Simulation summary

Crystal; Space group; Case; Method; Electron affinity χ [eV]
RbK2Cl3; Immm; (010) surface, 6.4 Å film; LDA; 1.6
(1 0 0) KLi₂As surface; Pmmn, no. 59; 8.9 Å slab; TASK; 0.7
(1 0 0) Ba₂ZnBi₂ surface; Cmc2₁, no. 36; 9.7 Å slab; HSE06; 2.9
(101̄1) KSnF₃ surface; R3̄, no. 148; 21.4 Å slab; LDA; 1.5